formula  symmetry  system  method  remark  result
Al(CH3CH(CH2)CH3)F(ad) dissociation to Al(CH3CH(CH2)CH3)(ad) + F(ad) over RuAl(110) (Al/Ru termination)  -  -  harmonic transition-state theory on r²SCAN+rVV10//rev-vdW-DF2  the same calculation in rev-vdW-DF2 missed its lab check on barriers; the slab's lower magnetic state isn't used  log10(k1/s⁻¹), forward step, T = 200 °C 6.3; log10(k1/s⁻¹), forward step, T = 300 °C 7.7; log10(k1/s⁻¹), forward step, T = 400 °C 8.7; log10 kb (s⁻¹ per site, unit coverages) at 300 °C 13.1
fluorinated α-Al2O3(0001), with 10.2 F per nm²  -  reaction Al* + DME(g) → Al(DME)* (DME = 1,2-dimethoxyethane) at a top Al atom (originally bonded to 3 F and 3 O), in a rebuilt form of the surface, 1.37 nm² cell  rev-vdW-DF2//r²SCAN+rVV10  not checked against measurements; a state may be metastable; the surface has many rebuilt forms, and lower ones may exist  ΔE_uptake of the ligand -2.15 eV
zinc-blende InAs  No. 216  Cr substituting for In, charge +1, 2 unpaired electrons  hybrid DFT (HSE06)  -  distance between Cr and its 4 nearest As neighbours 2.49 Å; Cr–As bond-stretching stiffness for each of the 4 As atoms closest to Cr 4.6 eV/Å²
freestanding (111) film of orthorhombic TiO2 (brookite, space group Pbca) with a thickness of 4 cation layers  -  indexed on a 9.2 × 5.4 × 5.1 Å cell, with 4 H2O taken up on each face per 74 Å² cell  one-shot HSE06 on r²SCAN+rVV10 orbitals and geometries  not checked against measurements; these methods wrongly put other TiO2 phases below rutile  energy relative to bulk rutile (P42/mnm) and isolated H2O at 0 K -44.0 meV per cation; energy of the parent bulk crystal relative to bulk rutile (P42/mnm) -42.7 meV per cation
Zn2SnO4 (P4122) with W on 25% of the Sn sites (3.1×10²¹ cm⁻³)  -  periodic array of neutral dopants, at the undoped r2SCAN lattice, no spin-orbit coupling  LAK on r²SCAN geometries  the same calculation in HSE06 missed its lab check; dopant states pin the Fermi level, so the carrier count is an estimate  absorption-edge blueshift of the pristine host in the rigid-band approximation (RBA) at equivalent electron doping 0.217 eV; optical effective mass of the undoped host in the rigid-band approximation at the same electron concentration 0.286 m_e; rigid-band unscreened plasma energy of the pristine host at equal electron density 0.545 eV
3C-SiC  F-43m  P on Si's site next to a vacancy of C, 3C polytype, charge 0, spin 1/2, about Cs symmetry, nucleus: C with 4 Si at 1.87 to 1.88 Å, 1.87 Å from the atom with the most spin  PBEsol on HSE06 geometries  another electronic state than HSE06's  ¹³C Fermi contact term a 35.4 MHz; b(¹³C) (where A∥ = a + 2b) 1.11 MHz; N↑ − N↓ in the atom's Voronoi cell 0.019 electrons
Al(111) surface alloy with 25 at.% Zr in the outermost layer  -  -  r²SCAN+rVV10  the added element's arrangement is assumed  work function Φ 4.25 eV
(101)-oriented alpha-cristobalite SiO2 with 4.9 Q3 Si-OH surface sites per nm²  -  gain peak (mostly the O-H stretch of OH bonded to Si) in the infrared difference spectrum (after less before, reacting groups only, field normal to the surface, 20 cm-1 line width) of the step Al-O-H* + HfCl4 → Al-O-HfCl3* + HCl (earlier: AlMe3 monomer binds at O-H and loses Me as CH4, then H2O replaces the grafted group's Me with OH, releasing CH4 (twice)), 1.6 nm² cell  r²SCAN+rVV10  such values missed their lab check in r2SCAN+rVV10; the product may have lower forms  harmonic frequency ω 3818 cm⁻¹
wurtzite GaN  -  Mg–vacancy defect pair (Mg_Ga–V_Ga), net spin 1 μB at charge +1 and 0 μB at charge 0  DD-r²SCAN  -  E(1+/0) - E_VBM 1.36 eV; E_CBM - E(1+/0) 2.34 eV
HfSiO4  I41/amd  Si on Hf's site next to Y on Hf's site, charge -1, Cs symmetry, local vibrational mode: the only one, mostly of atoms other than the defect's Si, in a phonon gap  PBEsol at r²SCAN's lattice  its lab check passed, but had no case like this  harmonic vibrational frequency (96-site supercell, single k-point) 707 cm⁻¹
H-doped ZnO (P63mc, 1.39% of O sites substituted, 5.9×10²⁰ cm⁻³)  -  periodic array of neutral dopants, at the undoped r2SCAN lattice, no spin-orbit coupling  DFT (r2SCAN)  the same calculation in HSE06 missed its lab check  absorption-edge blueshift of the pristine host in the rigid-band approximation (RBA) at equivalent electron doping 0.956 eV; optical effective mass of the undoped host in the rigid-band approximation at the same electron concentration 0.395 m_e; rigid-band unscreened plasma energy of the pristine host at equal electron density 1.43 eV
amidinate ligand transfer to the Co(0001) surface (CoO(Me-amd)* → CoO* + Me-amd*)  -  Me-amd: N,N'-dimethylacetamidinate  RPBE//rev-vdW-DF2  the saddle has no imaginary mode on a rigid slab  Ea from the adsorbed reactant 0.98 eV
the reaction (CH3)3CNH2* → CH3C(CH2)(CH3)NH2* + H* on Mo(110) precovered with 2.9 (CH3)3CN per nm²  -  1.75 nm² cell  r²SCAN+rVV10//rev-vdW-DF2  the same calculation in rev-vdW-DF2 missed its lab check on clean surfaces' barriers; the clean surface's cell may differ in width  transition-state destabilization relative to the clean surface, both energies referenced to the gas (positive = less stable) 1.06 eV
phenylamine adsorbed on an unpassivated nickel (100) surface  -  coverage 1.04 per nm², intact  r²SCAN+rVV10  -  net atoms-in-molecules (Bader) charge on the adsorbate -0.41 e; ΔWF on adsorption -1.54 eV; absolute net spin population of the adsorbate from Hirshfeld analysis 0.19 μB
β-Si3N4(0001) surface with 6.0 NH2/nm² and 6.0 NH/nm²  -  reaction N-H* + CoCp(CO)2 → N-Co(CO)2* + CpH (first ligand exchange), 1.50 nm² cell  RPBE//r²SCAN+rVV10  r2SCAN+rVV10 missed its lab check on barriers; the path ends above the lowest product, and the step's own rise may be far lower  overall kinetic barrier for reaction and desorption (largest cumulative climb between any state and a later one) 2.83 eV
Ga_Al centre near the interface of Al2O3-capped Al0.25Ga0.75N(0001)  -  4.8 Å into the amorphous Al2O3 from interface 1, the Ga face, (0001), of Al0.25Ga0.75N against Al2O3, at a site bonded to 4 O  hybrid DFT (HSE06)  one site in one model; a metastable level; this method missed its lab check; includes rebonding  trap energy ET − Ev in Al0.25Ga0.75N band-edge reference, vertical transition -2 → -1 1.63 eV; Franck-Condon shift in the final state of the -2 → -1 charge transition 1.77 eV; configuration coordinate displacement ΔQ for the -1/-2 transition 13.5 amu^½ Å